Calculated properties

According to r2SCAN with a full core hole, an O atom (of a hydroxyl; neighbours Zn at 1.93 Å (which has 4 O), In at 2.08 Å (6 O); H at 0.986 Å; 0.99 Å from the defect) at interstitial H (charge +1; as a hydroxyl; nearest metals Zn at 2.5 Å, In at 2.6 Å, Ga at 3.0 Å, In at 3.0 Å and In at 3.2 Å) in amorphous InGaZnO4 (remark: such values missed their lab check; a learned potential made the glass; includes a lasting rearrangement of the glass) has an O K-edge absorption onset shift relative to the same atom without the defect of 1.44 eV and an O K-edge absorption centroid shift relative to the same atom without the defect of 0.94 eV.

At the LAK with a full core hole on r2SCAN geometries level, an O atom (neighbours Zn at 1.87 Å (which has 3 O), Zn at 2.06 Å (5 O), In at 2.09 Å (5 O), Zn at 2.13 Å (5 O); 2.45 Å from the defect) at an O vacancy (charge +2; the missing O was bonded to 1 In and 3 Zn; nearest metals Zn at 2.0 Å, Zn at 2.3 Å, In at 2.6 Å, Zn at 2.7 Å and Zn at 3.3 Å) in indium zinc oxide (amorphous, 1 In per 3 Zn) (remark: such values missed their lab check; a learned potential made the glass) shows an O K-edge absorption onset shift relative to the same atom without the defect of -0.02 eV and an O K-edge absorption centroid shift relative to the same atom without the defect of 0.13 eV.

At the r2SCAN with a full core hole level, an O atom (of a hydroxyl; neighbours Ga at 1.92 Å (which has 4 O), Zn at 2.04 Å (4 O), In at 2.47 Å (6 O); H at 1.002 Å; 1.0 Å from the defect) at interstitial H (charge +1; as a hydroxyl; nearest metals Zn at 2.2 Å, Ga at 2.4 Å, In at 2.5 Å, In at 2.8 Å and In at 2.9 Å) in amorphous In-Ga-Zn oxide (In:Ga:Zn = 5:1:3) (remark: such values missed their lab check; a learned potential made the glass) shows an O K-edge absorption onset shift relative to the same atom without the defect of 1.90 eV and an O K-edge absorption centroid shift relative to the same atom without the defect of 0.81 eV.

According to LAK with a full core hole on r2SCAN geometries, an O atom (neighbours Ga at 1.81 Å (which has 4 O), In at 2.10 Å (5 O), In at 2.19 Å (6 O); 2.87 Å from the defect) at an O vacancy (charge +2; the missing O was bonded to 1 In, 1 Ga and 1 Zn; nearest metals Zn at 2.1 Å, Ga at 2.7 Å, In at 2.9 Å, Zn at 3.4 Å and Ga at 3.5 Å) in amorphous In-Ga-Zn oxide (In:Ga:Zn = 1:2:1) (remark: such values missed their lab check; a learned potential made the glass; includes a lasting rearrangement of the glass) has an O K-edge absorption onset shift relative to the same atom without the defect of -0.40 eV and an O K-edge absorption centroid shift relative to the same atom without the defect of -0.12 eV.

According to r2SCAN with a full core hole, an O atom (of a hydroxyl; neighbours In at 2.27 Å (which has 6 O), In at 2.28 Å (6 O), In at 2.62 Å (6 O); H at 0.972 Å; 0.97 Å from the defect) at interstitial H (charge +1; as a hydroxyl; nearest metals In at 2.6 Å, In at 2.6 Å, In at 3.0 Å, Ga at 3.2 Å and In at 3.8 Å) in amorphous In-Ga-Zn oxide (In:Ga:Zn = 3:1:1) (remark: such values missed their lab check; a learned potential made the glass) has an O K-edge absorption onset shift relative to the same atom without the defect of 1.82 eV and an O K-edge absorption centroid shift relative to the same atom without the defect of 0.72 eV.

According to LAK with a full core hole on r2SCAN geometries, an O atom (neighbours Ga at 1.82 Å (which has 4 O), Zn at 2.01 Å (4 O), In at 2.08 Å (4 O); 2.77 Å from the defect) at an O vacancy (charge +2; the missing O was bonded to 1 Ga and 3 Zn; nearest metals Ga at 2.1 Å, Zn at 2.2 Å, Zn at 2.3 Å, Zn at 2.7 Å and Zn at 3.2 Å) in a-In–Ga–Zn–O with cation ratio In:Ga:Zn = 2:1:2 (remark: such values missed their lab check; a learned potential made the glass; includes a lasting rearrangement of the glass) has an O K-edge absorption onset shift relative to the same atom without the defect of -0.17 eV and an O K-edge absorption centroid shift relative to the same atom without the defect of 0.10 eV.

According to LAK with a full core hole on r2SCAN geometries, an O atom (of a hydroxyl; neighbours In at 2.11 Å (which has 6 O), In at 2.13 Å (6 O); H at 0.973 Å; 0.97 Å from the defect) at interstitial H (charge +1; as a hydroxyl; nearest metals In at 2.6 Å, In at 2.6 Å, Ga at 2.7 Å, In at 3.1 Å and Zn at 3.2 Å) in a-In–Ga–Zn–O with cation ratio In:Ga:Zn = 10:1:1 (remark: such values missed their lab check; a learned potential made the glass) has an O K-edge absorption onset shift relative to the same atom without the defect of 2.48 eV and an O K-edge absorption centroid shift relative to the same atom without the defect of 0.80 eV.

According to r2SCAN with half a core hole, an O atom (of a hydroxyl; neighbours Zn at 1.98 Å (which has 5 O), In at 2.06 Å (5 O); H at 0.985 Å; 0.98 Å from the defect) at interstitial H (charge +1; as a hydroxyl; nearest metals Zn at 2.5 Å, In at 2.5 Å, In at 2.6 Å, Ga at 2.7 Å and In at 3.1 Å) in amorphous In-Ga-Zn oxide (In:Ga:Zn = 2:1:1) (remark: such values missed their lab check; a learned potential made the glass) has an O K-edge absorption onset shift relative to the same atom without the defect of 1.85 eV and an O K-edge absorption centroid shift relative to the same atom without the defect of 1.61 eV.